Calculated properties

Calculations on BeMg3O4 in #121 with PET-OMat-S (machine-learned potential) yield a modulus of rigidity (Hill average) of 70.75 GPa, a Young's modulus (Voigt–Reuss–Hill average) of 179.8 GPa, a C11 of 197.5 GPa, a C12 of 97.93 GPa, a C13 of 103.9 GPa and a C33 of 171.9 GPa.
With RPBE, we obtain for GaAlCO in #156 an average volume per atom of 12.7 Å^3/atom.
With PBE+D3(BJ), we obtain for Ti2Se3S in #8 a mean distance d_avg of the 6 nearest atoms from the Ti site of 2.508 Å.
Calculations on MgCdZn2O4 in #156 (under uniaxial strain of +1% in the [11-20] direction) with PBE yield an electron effective mass m* of 0.16 m_0.
Calculations on HfZrO4 in #7 (at p = 8 GPa) with PBE yield an electron effective mass m* of 1.70 m_0.
Calculations on GaSb in Immm with PBE yield a bulk modulus B of 53 GPa. Experimentally, GaSb (F-43m) has a bulk modulus of 56.5 GPa.
Calculations on PbZnTe2 in P3m1 with PBE+D3 yield an electron effective mass m* of 0.63 m_0.
With optB88-vdW, we obtain for In4AlN5 in #160 an average volume per atom of 15.2 Å^3/atom.